{"compound": "Cu6MgO8", "space_group": "Fm-3m", "method": "r²SCAN", "bulk modulus [GPa]": 148}
{"compound": "Ta3Au2C2", "space_group": "R-3m", "method": "r²SCAN", "bulk modulus [GPa]": 229}
{"compound": "V5B12", "space_group": "R-3m", "method": "r²SCAN", "bulk modulus [GPa]": 272}
{"compound": "NaSc18S21", "space_group": "P-62m", "method": "r²SCAN+rVV10", "bulk modulus [GPa]": 59}
{"compound": "Nd2MgSiO6", "space_group": "R-3", "method": "r²SCAN", "bulk modulus [GPa]": 187}
{"compound": "NaHf2V2Ge2O", "space_group": "P4/nmm", "method": "r²SCAN", "bulk modulus [GPa]": 111}
{"compound": "Pa2Ni9P", "space_group": "P-6m2", "method": "r²SCAN", "bulk modulus [GPa]": 197}
{"compound": "AlTiNbO6", "space_group": "I4", "method": "GGA-PBEsol", "bulk modulus [GPa]": 111}
{"compound": "MgZnO2", "space_group": "Pmc21", "method": "r²SCAN", "bulk modulus [GPa]": 137}
{"compound": "Ca2Mo3O8", "space_group": "P63mc", "method": "r²SCAN", "bulk modulus [GPa]": 154}
{"compound": "BaAg23CdNi7F48", "space_group": "P-1", "method": "r²SCAN+U", "bulk modulus [GPa]": 69}
{"compound": "TlZrF7", "space_group": "P21/c", "method": "GGA-PBEsol", "bulk modulus [GPa]": 49}
{"compound": "PbMoO4 (lead molybdate)", "space_group": "I41/amd", "method": "r²SCAN", "bulk modulus [GPa]": 70, "measured": "PbMoO4 (I41/a): bulk modulus = 71 GPa"}
{"compound": "Cu6IrO8", "space_group": "P-1", "method": "r²SCAN", "bulk modulus [GPa]": 125}
{"compound": "Tb5Mg24", "space_group": "I-43m", "method": "r²SCAN", "bulk modulus [GPa]": 41}
{"compound": "NaRh3Ga2", "space_group": "P-3m1", "method": "r²SCAN", "bulk modulus [GPa]": 157}